First-principles data

PBEsol predicts that AgCuAs2S2 in Pmn21, No. 31 (-0.5% uniaxial strain along [100]) has a lattice constant a of 3.790 Å, a length of lattice vector b of 11.70 Å, a lattice parameter c of 5.610 Å, a crystal density of 5.147 g/cm^3, an avg. NN distance rNN of 2.300 Å and a shortest center-to-vertex distance in the Ag coordination polyhedron of 2.465 Å.
PBEsol gives GeS in R3m, No. 160 (-4.5% biaxial strain in the (0001) plane) a lowest zone-centre optic mode frequency (negative when imaginary) of 154.2 cm^-1.